Calculated properties

LDA gives a two-dimensional crystal of ScSb3Se2Te4 (remark: doubtful) an E_vac − E_CBM of 4.36 eV.
HSEsol predicts that a sheet of BiSbSeTe2 (remark: doubtful) has an E_vac − E_CBM of 4.63 eV.
PBEsol predicts that CdAg (P-6m2) has a crystallographic density D_x of 10.04 g/cm³, an average nearest-neighbour interatomic distance of 2.916 Å, a length of lattice vector a of 2.993 Å, a length of lattice vector c of 4.698 Å and an average distance from the Ag site to its 12 nearest neighbors of 2.955 Å.
HSE06@PBE predicts that zinc-blende gallium mononitride has a calculated E_g of 3.02 eV. Experimentally, GaN (F-43m) has a band gap of 3.3 eV (zincblende, 0 K).
PBE gives Hf2TiTaSi4 (Pmmm) (at 12 GPa) a near-Fermi-level density of states (DOS, window half-width ≈ 0.2 eV) of 0.487 states/eV per atom.
r2SCAN gives ordered Ba0.5Sr0.5ZrO3 (Pmm2, No. 25) (-1.5% biaxial strain in the (001) plane) (remark: doubtful) a hole eff. mass (directional harmonic avg.) of 1.346 m_e.
WC gives B1 indium monoarsenide a near-Fermi-level density of states (DOS, window half-width ≈ 0.2 eV) of 0.560 states/eV per atom, an average electron speed at the Fermi level of 8.684 10⁵ m/s and a total energy per atom referenced to the wurtzite (B4) structure of 119.3 meV atom⁻¹.
r2SCAN gives La2ScAl3O9 (Cmmm) (on the lattice of La2YAl3O9) a hole eff. mass (directional harmonic avg.) of 0.862 m_e.
HSE06 gives a two-dimensional crystal of aluminium triiodide (+1% biaxial strain in its plane) (remark: doubtful: the step to a band edge, which was taken from another method's bands, may not hold here) a calculated E_g of 3.44 eV.
revPBE predicts that Hf2Si2PBr (P4mm) has a calculated E_g of 0.00 eV.
r2SCAN gives NaLaZr2O6 (P4/mmm, No. 123) an enthalpy of formation of -3.43 eV per atom.
PBEsol predicts that AlGaMgO4 (R3m, No. 160) has a CBM effective mass of 0.30 m_e.
PBE gives KNbS3 (R3m, No. 160) a single-crystal elastic constant C44 of 0.92 GPa.
WC predicts that zinc-blende hafnium(IV) carbide has a bulk modulus K of 169 GPa. In experiments on HfC (B1 NaCl, Fm-3m), the bulk modulus is 242 GPa (298 K).
PBE gives Al6P5As (P3m1, No. 156) (on the lattice of Ga6P5As) a calculated min. direct gap of 1.958 eV.
rev-vdW-DF2 gives GeBi3SbTe7 (P3m1, No. 156) (at 1 GPa) a cell volume per atom of 32.0 Å3/atom.